Calculated properties

Crystal, Case, Method, Remark, Result
hydroxylated α-cristobalite SiO2(101) with 4.9 single silanols per nm², "reaction O-Cu(dmap)* + H2O → O-Cu(OH)* + Hdmap (co-reactant's ligand exchange; following O-H* + Cu(dmap)2 → O-Cu(dmap)* + Hdmap; the grafted Cu is bonded to one O and one OH of the surface; dmap = 1-dimethylamino-2-propoxo), 1.63 nm² cell", transition-state theory on rev-vdW-DF2//r²SCAN+rVV10, r2SCAN+rVV10 missed its lab check on barriers; the products lie above the transition state; the reference surface relaxed to a lower form, "log10 of the rate of crossing the barrier in s⁻¹ (from the gas at 1 Torr, per free site, 100 °C) -1.2; log10 of the rate of crossing the barrier in s⁻¹ (from the gas at 1 Torr, per free site, 200 °C) -0.5; log10 of the rate of crossing the barrier in s⁻¹ (from the gas at 1 Torr, per free site, 300 °C) -0.1; log10 of the rate of crossing the barrier in s⁻¹ (from the gas at 1 Torr, per free site, 400 °C) 0.2; log10 of the rate constant of crossing the barrier in s⁻¹ (from the adsorbed state, 100 °C) 1.4; log10 of the rate constant of crossing the barrier in s⁻¹ (from the adsorbed state, 200 °C) 3.8"
"bare Si(111), with adatoms and rest atoms (2×2)", "etch step CHF3(g) → CF2 (on 2 Si) + F (on 1 Si) + H (on 1 Si), with the surface's Si-Si parted (CHF3 breaking its C-F bond), 1.54 nm² cell", transition-state theory on HSE06-D3(BJ)//r²SCAN+rVV10, not checked against measurements, "log10 of the rate of crossing the barrier in s⁻¹ (from the gas at 1 Torr, per free site, 25 °C) -11.7; log10 of the rate of crossing the barrier in s⁻¹ (from the gas at 1 Torr, per free site, 250 °C) -5.8; log10 of the rate of crossing the barrier in s⁻¹ (from the gas at 1 Torr, per free site, 600 °C) -2.4; log10 of the rate constant of crossing the barrier in s⁻¹ (from the adsorbed state, 25 °C) -5.6; log10 of the rate constant of crossing the barrier in s⁻¹ (from the adsorbed state, 250 °C) 1.9; log10 of the rate constant of crossing the barrier in s⁻¹ (from the adsorbed state, 600 °C) 5.9"
"Ge(100)-(2×1):H, one H per surface dimer atom", "reaction Ge-H* + AlCl3 → Ge-Cl* + AlHCl2 (ligand's swap with surface hydrogen), 1.28 nm² cell", transition-state theory on rev-vdW-DF2//r²SCAN+rVV10, not checked against measurements; the products lie above the transition state, "log10 of the rate of crossing the barrier in s⁻¹ (from the gas at 1 Torr, per free site, 100 °C) 1.9; log10 of the rate of crossing the barrier in s⁻¹ (from the gas at 1 Torr, per free site, 200 °C) 1.8; log10 of the rate of crossing the barrier in s⁻¹ (from the gas at 1 Torr, per free site, 300 °C) 1.7; log10 of the rate of crossing the barrier in s⁻¹ (from the gas at 1 Torr, per free site, 400 °C) 1.7; log10 of the rate constant of crossing the barrier in s⁻¹ (from the adsorbed state, 100 °C) 3.4; log10 of the rate constant of crossing the barrier in s⁻¹ (from the adsorbed state, 200 °C) 5.4"